Calculated properties

## monoclinic PdMnTe4 in P2/m, no. 10
DFT-PBEsol results
electronic density of states near the Fermi level (within about 0.4 eV): 0.581 states/eV per atom
spin polarization P close to the Fermi level: -22.44 %
max. atomic spin moment m_s: 2.592 μB

## SnSi3 in Pm, neutral Si vacancy (site 2 of 9), 24-atom cell
HSE12s results
electronic density of states near the Fermi level (within about 0.4 eV): 0.156 states/eV per atom

## 6H-barium ruthenium trioxide
r²SCAN+rVV10 results
electronic density of states near the Fermi level (within about 0.4 eV): 0.633 states/eV per atom

## SrZn11 in I41/amd
r²SCAN+D4+SOC results
electronic density of states near the Fermi level (within about 0.4 eV): 0.181 states/eV per atom

## tetragonal GaNiCr4S8 in I-4m2, no. 119, neutral S vacancy defect (next to 3 Cr and 1 Ga), 28-atom cell
r²SCAN+rVV10 results
remark: doubtful: the cells may be in different spin or electronic states, so their differences needn't come from the stated change
electronic density of states near the Fermi level (within about 0.4 eV): 0.181 states/eV per atom
spin polarization P close to the Fermi level: -41.24 %

## monoclinic PdPt2LaSi2 in C2/m, no. 12, Au atom occupying a Pt lattice site, 1 in 8
DFT (r2SCAN) results
electronic density of states near the Fermi level (within about 0.4 eV): 0.444 states/eV per atom

## tetragonal Al4CuAg3La2 in P-4m2, no. 115, Ga atom occupying an Al lattice site (site 2 of 3), 25% Ga
rSCAN results
electronic density of states near the Fermi level (within about 0.4 eV): 0.577 states/eV per atom

## tetragonal InN (indium mononitride) in I4/mmm, no. 139, under -2.4% of biaxial strain in the (001) plane
DFT (LDA) results
remark: doubtful: the average over energy may be far from the value at the Fermi level itself, and can even change the other way
electronic density of states near the Fermi level (within about 0.4 eV): 0.092 states/eV per atom